Relaxed structures from a DFT study of Hf on Al's site next to Hf on Al's site in Al2O3 (R-3c)

They can include metastable forms and reference structures, such as a clean host or a free molecule. Learned potentials proposed many of the starting structures, and made any amorphous part.

A periodic cell (Al74Hf2O114, net moment 2 μB), relaxed in DD-r2SCAN (32.2% exact exchange):
190
Lattice="4.7188 10.8976 -4.2966 7.0782 -9.5354 -4.2966 -11.797 -1.3622 -4.2966" pbc="T T T"
O -0.724 -1.469 -11.815
O 1.637 0.11 -11.815
O -0.922 1.367 -11.8
Al -0.002 -0.002 -10.982
Al 0.005 -2.723 -10.503
Al -2.355 1.364 -10.499
Al 2.362 1.356 -10.51
O 0.911 -4.089 -9.665
O -1.63 -2.83 -9.662
O 3.071 -2.835 -9.677
O -3.977 -1.258 -9.679
O 0.72 -1.253 -9.676
O 5.456 -1.255 -9.684
O -1.445 -0.004 -9.671
O 3.279 -0.016 -9.699
O -3.984 1.249 -9.667
O 5.46 1.242 -9.711
O 0.723 1.251 -9.673
O -1.643 2.837 -9.673
O 3.081 2.833 -9.683
O -3.802 4.086 -9.666
O 0.915 4.088 -9.662
O -1.646 5.346 -9.656
O -1.645 -5.319 -9.621
O -3.812 -4.061 -9.627
Al 2.361 -1.365 -8.853
Al 4.727 2.706 -8.887
Al -4.747 -5.413 -8.788
Al 0.007 -5.446 -8.818
Al -2.355 -1.364 -8.832
Al 7.092 -1.365 -8.835
Al -4.706 2.718 -8.827
Al -0.007 2.728 -8.849
Al -2.36 6.816 -8.828
Al 2.353 -4.085 -8.354
Al -4.71 -0.002 -8.359
Al -0.008 -0.003 -8.368
Al 4.746 -0.036 -8.398
Al 9.444 -0.001 -8.359
Al -2.366 4.092 -8.358
Al 2.373 4.084 -8.361
Al -4.725 8.174 -8.351
Al -4.729 -8.155 -8.299
Al -2.362 -4.084 -8.333
O 3.811 -1.389 -7.559
O 1.644 -0.13 -7.565
O 4.049 1.44 -7.642
O -0.754 1.47 -7.553
O 4.04 3.987 -7.569
O -0.917 -9.537 -7.523
O -3.082 -8.283 -7.503
O -5.461 -6.691 -7.475
O -0.724 -6.7 -7.513
O -3.28 -5.433 -7.487
O 1.444 -5.445 -7.514
O -5.457 -4.194 -7.502
O -0.721 -4.196 -7.51
O 3.976 -4.191 -7.507
O -3.072 -2.615 -7.509
O 1.629 -2.619 -7.523
O 6.341 -2.598 -7.513
O -5.587 -1.393 -7.535
O -0.912 -1.36 -7.521
O 8.528 -1.354 -7.518
O -3.083 -0.117 -7.525
O 6.37 -0.119 -7.534
O -5.411 1.483 -7.513
O 8.726 1.469 -7.523
O -3.267 2.728 -7.518
O 1.442 2.716 -7.54
O 6.207 2.707 -7.547
O -5.413 3.986 -7.515
O -0.739 3.973 -7.544
O 8.709 3.976 -7.514
O 1.641 5.54 -7.496
O -7.798 5.573 -7.513
O -3.085 5.566 -7.521
O -5.629 6.813 -7.508
O -0.917 6.811 -7.518
O -3.082 8.067 -7.531
O -7.897 2.809 -7.404
Al 2.424 1.324 -6.824
Al -7.09 -6.812 -6.672
Al -2.363 -6.805 -6.675
Al 2.354 -6.813 -6.687
Al -4.707 -2.733 -6.679
Al -0.006 -2.726 -6.683
Al 4.711 -2.72 -6.681
Al 9.439 -2.694 -6.657
Al 7.111 1.336 -6.69
Al -2.379 1.351 -6.688
Al -0.031 5.444 -6.684
Al -4.712 5.457 -6.677
Al 4.738 5.468 -6.706
Al -2.351 9.539 -6.704
Al -7.024 1.402 -6.636
Al -0.056 2.685 -6.253
Al 4.836 2.717 -6.306
Al 2.37 -9.535 -6.217
Al -4.728 -5.452 -6.185
Al 0.001 -5.447 -6.204
Al 4.684 -5.423 -6.199
Al -7.048 -1.357 -6.205
Al -2.367 -1.37 -6.212
Al 2.357 -1.393 -6.232
Al 7.085 -1.367 -6.208
Al -4.7 2.735 -6.201
Al -2.372 6.819 -6.21
Al 2.363 6.833 -6.223
Al 7.093 6.814 -6.205
Al -9.504 2.762 -6.065
O 3.225 2.507 -5.657
O 3.156 0.031 -5.467
O 0.817 1.277 -5.485
O 3.087 -8.063 -5.375
O 0.921 -6.816 -5.386
O -1.638 -5.56 -5.37
O 3.069 -5.556 -5.366
O -8.708 -3.967 -5.373
O -3.998 -3.981 -5.358
O 0.723 -3.98 -5.37
O 5.426 -3.968 -5.355
O -6.162 -2.725 -5.371
O -1.45 -2.727 -5.381
O 3.268 -2.733 -5.372
O -8.72 -1.454 -5.393
O -3.994 -1.479 -5.368
O 0.719 -1.487 -5.376
O 5.455 -1.489 -5.376
O -1.667 0.1 -5.375
O 5.675 1.346 -5.4
O -3.812 1.358 -5.371
O -1.668 2.603 -5.376
O -3.996 4.203 -5.364
O 0.529 4.185 -5.399
O 5.458 4.19 -5.377
O -1.492 5.479 -5.354
O 3.383 5.559 -5.428
O 0.729 6.684 -5.361
O 5.49 6.722 -5.358
O 3.083 8.293 -5.372
O 0.916 9.531 -5.378
O 5.588 -6.794 -5.342
O -6.34 0.113 -5.345
O -8.521 1.37 -5.349
O -6.325 2.616 -5.336
O 7.747 -5.527 -5.247
Al 4.773 -0.025 -4.561
Al 4.708 -8.177 -4.521
Al -2.354 -4.088 -4.538
Al 2.351 -4.086 -4.53
Al -9.453 0.002 -4.528
Al -4.713 -0.005 -4.531
Al -0.057 -0.044 -4.54
Hf 2.363 3.996 -4.537
Al -2.369 4.088 -4.53
Al 4.719 8.174 -4.528
Al 2.369 -6.808 -4.071
Al -4.719 -2.729 -4.061
Al -0.001 -2.726 -4.064
Al 4.704 -2.722 -4.055
Al -2.373 1.368 -4.063
Hf 2.354 1.453 -4.056
Al 4.775 5.492 -4.052
Al -7.073 1.359 -4.04
Al -0.055 5.473 -4.031
O -0.91 -4.076 -3.251
O 1.648 -5.341 -3.226
O 3.801 -4.083 -3.215
O -3.09 -2.845 -3.219
O 1.634 -2.845 -3.221
O -5.433 -1.26 -3.233
O -0.772 -1.274 -3.235
O 3.989 -1.235 -3.231
O 1.334 -0.11 -3.164
O -3.277 0.001 -3.223
O -5.437 1.25 -3.217
O -0.741 1.258 -3.216
O 4.189 1.263 -3.194
O -3.095 2.837 -3.222
O -0.957 4.103 -3.193
O 1.562 5.417 -3.125
O 1.492 2.942 -2.935
Al -2.375 -1.365 -2.388
Al 2.354 -1.385 -2.369
Al -0.119 2.732 -2.287
Al -0.02 -0.02 -1.886
O -1.649 -0.108 -1.07
O 0.909 -1.373 -1.045
O 0.678 1.461 -1.023

A periodic cell (Al74Hf2O114, charge -1, net moment 1 μB), relaxed in DD-r2SCAN (32.2% exact exchange):
190
Lattice="4.7188 10.8976 -4.2966 7.0782 -9.5354 -4.2966 -11.797 -1.3622 -4.2966" pbc="T T T"
O -0.725 -1.465 -11.813
O 1.637 0.111 -11.815
O -0.926 1.369 -11.794
Al -0.001 0 -10.981
Al 0.003 -2.723 -10.505
Al -2.354 1.365 -10.496
Al 2.362 1.356 -10.515
O 0.908 -4.09 -9.666
O -1.629 -2.827 -9.66
O 3.067 -2.837 -9.682
O -3.974 -1.256 -9.678
O 0.719 -1.254 -9.678
O 5.458 -1.255 -9.688
O -1.445 -0.004 -9.669
O 3.28 -0.02 -9.709
O 5.464 1.242 -9.719
O -3.98 1.251 -9.665
O 0.722 1.25 -9.675
O -1.642 2.837 -9.671
O 3.082 2.833 -9.687
O -3.798 4.09 -9.667
O 0.915 4.088 -9.659
O -1.646 5.349 -9.654
O -1.651 -5.315 -9.611
O -3.816 -4.047 -9.609
Al 2.361 -1.365 -8.856
Al 4.728 2.703 -8.888
Al -4.748 -5.409 -8.784
Al 0.002 -5.449 -8.822
Al -2.354 -1.362 -8.828
Al 7.092 -1.37 -8.832
Al -4.707 2.722 -8.826
Al -0.005 2.728 -8.839
Al -2.362 6.819 -8.83
Al 2.353 -4.087 -8.358
Al -4.714 -0.001 -8.358
Al -0.003 -0.001 -8.364
Al 4.747 -0.04 -8.402
Al 9.444 -0.002 -8.358
Al -2.364 4.092 -8.356
Al -4.727 8.176 -8.359
Al -4.729 -8.152 -8.297
Al -2.362 -4.084 -8.33
Al 2.377 4.078 -8.349
O 4.055 1.434 -7.665
O 3.815 -1.402 -7.576
O 1.65 -0.134 -7.575
O -0.756 1.47 -7.556
O 4.055 3.991 -7.59
O -0.916 -9.537 -7.527
O -3.083 -8.282 -7.499
O -5.465 -6.691 -7.467
O -0.723 -6.7 -7.511
O -3.281 -5.429 -7.477
O 1.444 -5.445 -7.516
O -5.459 -4.194 -7.498
O -0.72 -4.195 -7.508
O 3.973 -4.193 -7.507
O -3.068 -2.612 -7.504
O 1.628 -2.622 -7.526
O 6.341 -2.598 -7.513
O -5.577 -1.399 -7.537
O -0.909 -1.359 -7.52
O 8.527 -1.349 -7.513
O -3.082 -0.115 -7.523
O 6.37 -0.119 -7.535
O -5.412 1.486 -7.513
O 8.725 1.469 -7.522
O -3.267 2.73 -7.518
O 1.44 2.71 -7.544
O 6.212 2.707 -7.55
O -5.416 3.988 -7.52
O -0.74 3.973 -7.546
O 8.707 3.977 -7.514
O 1.642 5.538 -7.494
O -7.8 5.581 -7.513
O -3.088 5.566 -7.523
O -5.628 6.816 -7.505
O -0.918 6.809 -7.518
O -3.082 8.067 -7.534
O -7.891 2.838 -7.386
Al 2.442 1.318 -6.81
Al -7.092 -6.811 -6.669
Al -2.363 -6.805 -6.671
Al 2.353 -6.814 -6.69
Al -4.705 -2.733 -6.677
Al -0.004 -2.727 -6.681
Al 4.712 -2.721 -6.684
Al 9.438 -2.694 -6.653
Al 7.109 1.337 -6.688
Al -7.046 1.409 -6.656
Al -2.373 1.354 -6.686
Al -0.031 5.438 -6.676
Al -4.716 5.454 -6.682
Al 4.741 5.467 -6.709
Al -2.352 9.54 -6.708
Al 4.833 2.726 -6.305
Al 2.372 -9.536 -6.22
Al -4.727 -5.454 -6.181
Al 0 -5.449 -6.205
Al 4.687 -5.424 -6.201
Al -7.048 -1.352 -6.213
Al -2.363 -1.368 -6.208
Al 2.358 -1.393 -6.236
Al 7.084 -1.366 -6.205
Al -4.706 2.732 -6.204
Al -0.033 2.677 -6.234
Al -2.374 6.819 -6.212
Al 2.373 6.813 -6.208
Al 7.096 6.823 -6.206
Al -9.521 2.768 -6.08
O 3.235 2.512 -5.693
O 3.181 0.015 -5.511
O 0.812 1.248 -5.503
O 3.089 -8.064 -5.376
O 0.925 -6.818 -5.392
O -1.638 -5.56 -5.371
O 3.071 -5.556 -5.367
O -8.706 -3.96 -5.377
O -3.997 -3.981 -5.355
O 0.725 -3.984 -5.373
O 5.426 -3.968 -5.354
O -6.161 -2.723 -5.371
O -1.451 -2.73 -5.384
O 3.269 -2.738 -5.376
O -8.721 -1.452 -5.395
O -3.991 -1.48 -5.366
O 0.72 -1.494 -5.376
O 5.455 -1.489 -5.376
O -1.664 0.098 -5.369
O 5.682 1.347 -5.403
O -3.812 1.356 -5.372
O -1.667 2.601 -5.376
O -3.997 4.201 -5.366
O 0.507 4.194 -5.399
O 5.475 4.191 -5.385
O -1.502 5.485 -5.352
O 3.418 5.562 -5.446
O 0.729 6.687 -5.358
O 5.504 6.732 -5.357
O 3.081 8.292 -5.368
O 0.914 9.53 -5.376
O 5.584 -6.794 -5.339
O -6.339 0.113 -5.343
O -8.519 1.376 -5.345
O -6.323 2.616 -5.334
O 7.741 -5.521 -5.224
Al 4.757 -0.017 -4.567
Al 4.708 -8.177 -4.52
Al -2.352 -4.09 -4.53
Al 2.352 -4.085 -4.531
Al -9.456 0.008 -4.54
Al -4.715 -0.006 -4.533
Al -0.038 -0.039 -4.526
Hf 2.343 3.97 -4.509
Al -2.365 4.088 -4.531
Al 4.719 8.171 -4.528
Al 2.369 -6.808 -4.073
Al -4.718 -2.733 -4.059
Al -0.002 -2.722 -4.064
Al 4.704 -2.717 -4.057
Al -7.074 1.358 -4.051
Al -2.372 1.364 -4.063
Hf 2.375 1.478 -4.083
Al 4.756 5.487 -4.066
Al -0.039 5.465 -4.025
O -0.906 -4.074 -3.259
O 1.652 -5.339 -3.23
O 3.803 -4.081 -3.216
O -3.092 -2.852 -3.216
O 1.637 -2.843 -3.224
O -5.433 -1.263 -3.235
O -0.786 -1.284 -3.236
O 3.989 -1.239 -3.234
O -3.281 -0.003 -3.222
O -5.437 1.249 -3.218
O -0.758 1.257 -3.208
O 4.211 1.254 -3.194
O -3.099 2.835 -3.224
O -0.964 4.101 -3.189
O 1.3 -0.114 -3.147
O 1.537 5.433 -3.081
O 1.483 2.937 -2.9
Al -2.378 -1.374 -2.387
Al 2.345 -1.364 -2.384
Al -0.115 2.722 -2.288
Al -0.023 -0.019 -1.883
O -1.653 -0.111 -1.066
O 0.905 -1.375 -1.036
O 0.663 1.458 -1.002

A periodic cell (Al74Hf2O114, charge +1, net moment 1 μB), relaxed in r2SCAN:
190
Lattice="4.7594 10.9914 -4.332 7.1392 -9.6175 -4.332 -11.8986 -1.3739 -4.332" pbc="T T T"
O -0.733 -1.488 -11.918
O 1.652 0.115 -11.913
O -0.913 1.373 -11.912
Al 0 -0.009 -11.086
Al -0.001 -2.756 -10.594
Al -2.38 1.376 -10.591
Al 2.379 1.374 -10.587
O -1.651 -2.861 -9.752
O 3.107 -2.867 -9.752
O -4.028 -1.268 -9.76
O 0.718 -1.272 -9.772
O 5.496 -1.267 -9.755
O -1.466 -0.006 -9.755
O 5.501 1.258 -9.772
O -1.657 2.864 -9.752
O 0.918 4.135 -9.772
O -1.648 -5.377 -9.741
O -3.832 -4.124 -9.749
O 0.918 -4.126 -9.745
O 3.297 0.002 -9.727
O -4.022 1.262 -9.741
O 0.732 1.264 -9.727
O 3.108 2.854 -9.727
O -3.832 4.122 -9.738
O -1.653 5.388 -9.745
Al -4.76 -5.489 -8.901
Al -0.001 -5.494 -8.901
Al -2.393 -1.388 -8.915
Al 2.367 -1.407 -8.932
Al 7.157 -1.378 -8.915
Al -4.738 2.751 -8.891
Al -0.023 2.775 -8.932
Al 4.794 2.753 -8.932
Al -2.379 6.869 -8.901
Al -0.059 -0.019 -8.458
Al 4.804 -0.042 -8.458
Al 2.393 4.181 -8.458
Al -4.76 -8.236 -8.407
Al -2.381 -4.126 -8.426
Al 2.373 -4.146 -8.421
Al -4.749 0.008 -8.423
Al 9.522 0.002 -8.426
Al -2.398 4.139 -8.421
Al -4.767 8.24 -8.407
O -0.926 -9.618 -7.581
O -3.107 -8.359 -7.581
O -5.491 -6.758 -7.574
O -0.735 -6.767 -7.58
O -3.302 -5.492 -7.586
O 1.452 -5.508 -7.579
O -5.49 -4.242 -7.579
O -0.733 -4.242 -7.582
O 4.023 -4.234 -7.577
O 1.645 -2.692 -7.573
O -3.11 -2.646 -7.587
O 6.415 -2.637 -7.589
O -5.635 -1.403 -7.59
O -0.942 -1.385 -7.59
O 3.835 -1.395 -7.597
O 8.605 -1.37 -7.587
O 1.567 -0.265 -7.613
O -3.112 -0.116 -7.589
O 6.429 -0.124 -7.59
O -5.471 1.496 -7.576
O -0.746 1.497 -7.597
O 4.204 1.49 -7.613
O 8.799 1.486 -7.582
O -3.299 2.753 -7.577
O 6.267 2.77 -7.573
O 1.366 2.896 -7.613
O -5.479 4.015 -7.569
O -0.775 4.042 -7.573
O 4.049 4.018 -7.597
O 8.803 4.011 -7.579
O -7.861 5.61 -7.579
O -3.117 5.618 -7.579
O 1.651 5.629 -7.59
O -5.681 6.867 -7.574
O -0.928 6.877 -7.582
O -3.114 8.141 -7.58
Al -2.388 -6.866 -6.754
Hf 2.379 1.374 -6.788
Al -2.373 9.622 -6.754
Al -7.134 -6.872 -6.734
Al 2.375 -6.874 -6.734
Al -4.747 -2.767 -6.739
Al -0.022 -2.76 -6.746
Al 4.778 -2.761 -6.744
Al 9.528 -2.727 -6.739
Al -7.094 1.413 -6.704
Al -2.401 1.364 -6.744
Al 7.159 1.361 -6.746
Al -4.761 5.501 -6.734
Al 0 5.52 -6.746
Al 4.761 5.518 -6.744
Al 2.386 -9.614 -6.262
Al -4.766 -5.492 -6.262
Al 0.002 -5.497 -6.259
Al 2.378 -1.502 -6.263
Al -2.401 -1.386 -6.271
Al 7.159 -1.387 -6.271
Al -0.111 2.812 -6.263
Al 4.87 2.811 -6.263
Al -2.383 6.868 -6.259
Al 2.38 6.893 -6.271
Al 4.742 -5.491 -6.247
Al -7.106 -1.381 -6.23
Al -9.53 2.781 -6.23
Al -4.747 2.76 -6.247
Al 7.143 6.852 -6.247
O 3.113 -8.133 -5.413
O 0.929 -6.867 -5.42
O 5.674 -6.866 -5.407
O -1.652 -5.598 -5.423
O 3.105 -5.613 -5.406
O 7.859 -5.599 -5.39
O -8.79 -4.019 -5.407
O -4.033 -4.011 -5.42
O 0.724 -4.018 -5.409
O 5.491 -4.022 -5.412
O -6.213 -2.755 -5.409
O 3.314 -2.798 -5.406
O -1.464 -2.749 -5.428
O -8.791 -1.481 -5.434
O -4.036 -1.491 -5.417
O 0.719 -1.498 -5.415
O 5.521 -1.525 -5.423
O 3.211 -0.071 -5.415
O -6.399 0.114 -5.39
O -1.703 0.102 -5.423
O -8.601 1.371 -5.434
O -3.85 1.376 -5.412
O 0.712 1.375 -5.415
O 5.696 1.371 -5.415
O -6.404 2.64 -5.407
O -1.7 2.65 -5.406
O 3.214 2.817 -5.415
O -4.034 4.238 -5.406
O 0.723 4.248 -5.415
O 5.524 4.268 -5.406
O -1.463 5.503 -5.409
O 3.319 5.544 -5.423
O 0.731 6.763 -5.428
O 5.496 6.767 -5.412
O 3.106 8.361 -5.417
O 0.922 9.619 -5.42
Al 4.758 -8.245 -4.569
Al -2.386 -4.104 -4.583
Al 2.371 -4.143 -4.559
Al -0.113 -0.059 -4.567
Al 4.866 -0.068 -4.567
Al -9.519 0 -4.574
Al -4.754 -0.003 -4.569
Al -2.395 4.139 -4.559
Al 2.384 4.249 -4.567
Al 4.753 8.24 -4.569
Al 2.403 -6.863 -4.089
Al 0.001 -2.762 -4.091
Al 4.758 -2.777 -4.083
Al -4.764 -2.746 -4.094
Al -7.133 1.369 -4.075
Al -2.405 1.389 -4.083
Al -0.014 5.501 -4.091
Al 4.785 5.509 -4.083
Hf 2.379 1.374 -4.043
O -0.925 -4.117 -3.257
O -3.117 -2.855 -3.255
O -5.485 -1.265 -3.254
O -0.778 -1.289 -3.258
O 1.652 5.439 -3.258
O 1.654 -5.39 -3.245
O 3.837 -4.134 -3.237
O 1.651 -2.881 -3.244
O 4.047 -1.274 -3.233
O 1.365 -0.147 -3.217
O -3.309 0.005 -3.247
O -5.487 1.264 -3.242
O -0.748 1.253 -3.233
O 4.203 1.256 -3.217
O -3.119 2.865 -3.237
O 1.569 3.012 -3.217
O -0.941 4.131 -3.244
O 3.838 4.142 -3.233
Al -2.403 -1.376 -2.407
Al 2.391 -1.434 -2.372
Al -0.058 2.767 -2.372
Al -0.024 -0.026 -1.898
O 0.918 -1.386 -1.058
O -1.659 -0.113 -1.077
O 0.733 1.483 -1.102

A periodic cell (Al74Hf2O114, net moment 2 μB), relaxed in r2SCAN:
190
Lattice="4.7594 10.9914 -4.332 7.1392 -9.6175 -4.332 -11.8986 -1.3739 -4.332" pbc="T T T"
O -0.73 -1.482 -11.912
O 1.651 0.111 -11.913
O -0.931 1.379 -11.897
Al -0.002 -0.002 -11.074
Al 0.005 -2.747 -10.587
Al -2.375 1.376 -10.583
Al 2.382 1.368 -10.595
O 3.098 -2.859 -9.756
O -4.012 -1.269 -9.758
O 0.726 -1.264 -9.755
O 5.503 -1.266 -9.763
O -1.457 -0.004 -9.751
O 3.307 -0.016 -9.778
O 0.729 1.261 -9.753
O 5.507 1.253 -9.79
O -1.657 2.861 -9.752
O 3.108 2.858 -9.762
O -1.659 -5.366 -9.702
O -3.845 -4.096 -9.707
O 0.918 -4.124 -9.744
O -1.644 -2.855 -9.742
O -4.018 1.26 -9.747
O -3.834 4.121 -9.745
O 0.923 4.123 -9.742
O -1.66 5.392 -9.735
Al 4.767 2.73 -8.961
Al -4.787 -5.461 -8.863
Al 0.006 -5.493 -8.893
Al -2.375 -1.376 -8.906
Al 2.381 -1.377 -8.927
Al 7.153 -1.377 -8.909
Al -4.747 2.742 -8.901
Al -0.006 2.751 -8.923
Al -2.381 6.874 -8.903
Al 4.786 -0.035 -8.464
Al -4.768 -8.226 -8.366
Al -2.382 -4.119 -8.4
Al 2.374 -4.12 -8.421
Al -4.751 -0.002 -8.426
Al -0.008 -0.003 -8.434
Al 9.526 -0.002 -8.426
Al -2.386 4.127 -8.424
Al 2.394 4.12 -8.427
Al -4.766 8.244 -8.418
O 4.083 1.453 -7.702
O -0.925 -9.62 -7.585
O -3.109 -8.354 -7.565
O -0.73 -6.758 -7.575
O 1.456 -5.492 -7.576
O -5.504 -4.23 -7.565
O -0.727 -4.232 -7.572
O 4.011 -4.227 -7.569
O -3.099 -2.637 -7.571
O 1.643 -2.641 -7.585
O 6.397 -2.621 -7.574
O -5.637 -1.404 -7.597
O -0.919 -1.372 -7.583
O 3.844 -1.4 -7.621
O 8.601 -1.366 -7.579
O -3.109 -0.118 -7.587
O 1.658 -0.13 -7.625
O 6.424 -0.12 -7.596
O -5.459 1.495 -7.575
O -0.76 1.483 -7.614
O 8.801 1.481 -7.585
O 1.455 2.739 -7.601
O 6.26 2.731 -7.608
O -3.296 2.752 -7.58
O -5.461 4.02 -7.577
O -0.744 4.007 -7.605
O 4.075 4.021 -7.631
O 8.784 4.01 -7.576
O -7.866 5.619 -7.575
O -3.112 5.613 -7.582
O 1.654 5.589 -7.559
O -5.678 6.872 -7.569
O -0.925 6.87 -7.58
O -3.108 8.136 -7.592
O -5.508 -6.749 -7.537
O -3.308 -5.48 -7.549
O -7.967 2.829 -7.469
Al 2.445 1.337 -6.878
Al 4.778 5.515 -6.764
Al -2.372 9.621 -6.761
Al -7.151 -6.871 -6.729
Al -2.383 -6.864 -6.732
Al 2.374 -6.872 -6.744
Al -4.748 -2.756 -6.736
Al -0.006 -2.75 -6.74
Al 4.752 -2.743 -6.738
Al 9.52 -2.718 -6.714
Al 7.172 1.348 -6.747
Al -7.086 1.413 -6.694
Al -2.399 1.363 -6.745
Al -4.753 5.503 -6.734
Al -0.03 5.491 -6.741
Al 4.876 2.742 -6.353
Al 2.39 -9.617 -6.266
Al 0.001 -5.494 -6.253
Al -7.11 -1.369 -6.255
Al -2.387 -1.382 -6.261
Al 2.377 -1.404 -6.281
Al 7.146 -1.379 -6.257
Al -0.054 2.709 -6.301
Al -2.392 6.878 -6.259
Al 2.383 6.89 -6.272
Al 7.154 6.873 -6.254
Al -4.768 -5.499 -6.234
Al 4.725 -5.47 -6.248
Al -4.741 2.758 -6.25
Al -9.585 2.784 -6.117
O 3.251 2.532 -5.697
O 3.181 0.033 -5.512
O 0.827 1.292 -5.526
O 3.411 5.603 -5.475
O 3.114 -8.132 -5.419
O 0.929 -6.875 -5.43
O 5.638 -6.853 -5.387
O -1.652 -5.608 -5.415
O 3.096 -5.604 -5.41
O -8.784 -4.001 -5.417
O -4.032 -4.015 -5.403
O 0.729 -4.014 -5.415
O 5.473 -4.003 -5.399
O -1.462 -2.75 -5.426
O 3.297 -2.756 -5.416
O -6.215 -2.749 -5.415
O -8.795 -1.467 -5.437
O -4.028 -1.492 -5.413
O 0.725 -1.498 -5.42
O 5.501 -1.501 -5.421
O -6.396 0.114 -5.39
O -1.68 0.101 -5.419
O -8.595 1.382 -5.394
O -3.845 1.369 -5.415
O 5.722 1.358 -5.443
O -6.381 2.639 -5.381
O -1.681 2.626 -5.42
O -4.031 4.239 -5.409
O 0.539 4.221 -5.443
O 5.506 4.227 -5.421
O -1.503 5.525 -5.398
O 0.734 6.742 -5.405
O 5.536 6.78 -5.402
O 3.109 8.364 -5.416
O 0.924 9.613 -5.422
O 7.815 -5.575 -5.293
Al 4.749 -8.247 -4.561
Al -2.374 -4.123 -4.577
Al 2.372 -4.12 -4.569
Al -9.534 0.002 -4.569
Al -4.754 -0.006 -4.571
Al -0.055 -0.041 -4.578
Al 4.811 -0.024 -4.601
Hf 2.383 4.034 -4.575
Al -2.389 4.123 -4.569
Al 4.759 8.244 -4.567
Al 2.389 -6.867 -4.102
Al -4.76 -2.753 -4.092
Al -0.001 -2.748 -4.096
Al 4.745 -2.745 -4.086
Al -7.134 1.37 -4.072
Al -2.393 1.38 -4.094
Hf 2.375 1.462 -4.088
Al -0.053 5.519 -4.063
Al 4.813 5.537 -4.085
O 1.662 -5.387 -3.253
O -0.918 -4.111 -3.278
O -5.481 -1.27 -3.26
O -0.777 -1.284 -3.261
O 4.024 -1.246 -3.258
O 3.834 -4.118 -3.241
O -3.116 -2.869 -3.246
O 1.649 -2.869 -3.247
O 1.347 -0.108 -3.188
O -3.306 0 -3.25
O -5.484 1.26 -3.244
O -0.748 1.268 -3.242
O 4.219 1.274 -3.22
O -3.122 2.862 -3.249
O -0.964 4.137 -3.22
O 1.577 5.462 -3.151
O 1.507 2.963 -2.966
Al -2.395 -1.377 -2.41
Al 2.375 -1.395 -2.391
Al -0.118 2.753 -2.31
Al -0.02 -0.019 -1.899
O 0.917 -1.385 -1.053
O -1.663 -0.11 -1.079
O 0.684 1.474 -1.032
